Formula  Case  Method  Remark  Log10 of the equilibrium fractional coverage by the intact molecule, ignoring reactions (400 °C)
amorphous SiO$_2$ with 4.1 OH per 100 Å² of surface  MoOF4 adsorbed on a full inhibitor layer of acetic acid (bound by AcOH + OH* → C2H3O2* + H2O; 3.4 per nm²), lateral cell area 1.45 nm², under 10 Pa of gas  transition-state theory on r2SCAN+rVV10  not checked against measurements; one patch of a glass that a learned potential made; the slab has a lower form; with estimated vibrations  -5.4